When rhombohedral barium gold silicide (Ba₈Au₃Si₄₃) (space group No. 155) is calculated with r2SCAN, the Ba 5d partial density of states at the Fermi level per eV per Ba atom is 0.56, the Au 5d partial density of states at the Fermi level per eV per Au atom is 0.042 and the Si 3p partial density of states at the Fermi level per eV per Si atom is 0.26. We ran r2SCAN on orthorhombic Ba₂Pt₂In intermetallic (space group No. 71) and found that its Ba 5d partial density of states at the Fermi level per eV per Ba atom is 0.51, its Pt 5d partial density of states at the Fermi level per eV per Pt atom is 0.28, its In 5s partial density of states at the Fermi level per eV per In atom is 0.056 and its In 5p partial density of states at the Fermi level per eV per In atom is 0.83. When hexagonal zirconium indium sulfide (Zr₅In₃S) (space group No. 193) is calculated with r2SCAN, the Zr 4d partial density of states at the Fermi level per eV per Zr atom is 0.88, the In 5s partial density of states at the Fermi level per eV per In atom is 0.005, the In 5p partial density of states at the Fermi level per eV per In atom is 0.16 and the S 3p partial density of states at the Fermi level per eV per S atom is 0.079. We ran r2SCAN on SrCa2Ga3 (space group Cmmm) and found that its Sr 4d partial density of states at the Fermi level per eV per Sr atom is 0.38, its Ca 3d partial density of states at the Fermi level per eV per Ca atom is 0.30, its Ga 4s partial density of states at the Fermi level per eV per Ga atom is 0.040 and its Ga 4p partial density of states at the Fermi level per eV per Ga atom is 0.54. We ran r2SCAN on hexagonal Ti₅NbSn₃ intermetallic (space group No. 193) and found that its Ti 3d partial density of states at the Fermi level per eV per Ti atom is 0.82, its Nb 4d partial density of states at the Fermi level per eV per Nb atom is 0.99, its Sn 5s partial density of states at the Fermi level per eV per Sn atom is 0.011 and its Sn 5p partial density of states at the Fermi level per eV per Sn atom is 0.089. When TlPbGeTe3 (space group P21/m) is calculated with r²SCAN+rVV10, the Tl 6s partial density of states at the Fermi level per eV per Tl atom is 0.009, the Tl 6p partial density of states at the Fermi level per eV per Tl atom is 0.035, the Pb 6s partial density of states at the Fermi level per eV per Pb atom is 0.034, the Pb 6p partial density of states at the Fermi level per eV per Pb atom is 0.026, the Ge 4s partial density of states at the Fermi level per eV per Ge atom is 0.13 and the Ge 4p partial density of states at the Fermi level per eV per Ge atom is 0.097. We ran r2SCAN on Ba3EuRu2O9 (space group P63/mmc) and found that its Ba 5d partial density of states at the Fermi level per eV per Ba atom is 0.023, its Eu 5d partial density of states at the Fermi level per eV per Eu atom is 0.065, its Eu 4f partial density of states at the Fermi level per eV per Eu atom is 3.75, its Ru 4d partial density of states at the Fermi level per eV per Ru atom is 0.53 and its O 2p partial density of states at the Fermi level per eV per O atom is 0.054. When Mg2CrGa3 (space group Cmcm) is calculated with r2SCAN, the Cr 3d partial density of states at the Fermi level per eV per Cr atom is 0.47, the Ga 4s partial density of states at the Fermi level per eV per Ga atom is 0.039 and the Ga 4p partial density of states at the Fermi level per eV per Ga atom is 0.25. When Ca2La3Mg2 (space group Cmmm) is calculated with r2SCAN, the Ca 3d partial density of states at the Fermi level per eV per Ca atom is 0.76, the La 5d partial density of states at the Fermi level per eV per La atom is 1.29 and the La 4f partial density of states at the Fermi level per eV per La atom is 0.13. We ran r2SCAN on cubic barium strontium tin oxide (Ba₄SrSn₃O₁₂) (space group No. 229) and found that its Ba 5d partial density of states at the Fermi level per eV per Ba atom is 0.048, its Sr 4d partial density of states at the Fermi level per eV per Sr atom is 0.017, its Sn 5s partial density of states at the Fermi level per eV per Sn atom is 0.001, its Sn 5p partial density of states at the Fermi level per eV per Sn atom is 0.007 and its O 2p partial density of states at the Fermi level per eV per O atom is 0.84. When hexagonal Ti₄CuC₂S (space group No. 187) is calculated with r2SCAN, the Ti 3d partial density of states at the Fermi level per eV per Ti atom is 0.69, the Cu 3d partial density of states at the Fermi level per eV per Cu atom is 0.13, the C 2p partial density of states at the Fermi level per eV per C atom is 0.064 and the S 3p partial density of states at the Fermi level per eV per S atom is 0.031. When monoclinic Sc₃CoAl intermetallic (space group No. 12) is calculated with r2SCAN, the Sc 3d partial density of states at the Fermi level per eV per Sc atom is 0.74, the Co 3d partial density of states at the Fermi level per eV per Co atom is 0.55 and the Al 3p partial density of states at the Fermi level per eV per Al atom is 0.41.